First-principles data

Crystal; Space group; System; Functional; Energy of substitution [eV]
NbRhAs2; Pnma, No. 62; point defect Co_Rh, on 1 of 8 sublattice sites; MACE-MPA-0 (machine-learned potential); 0.48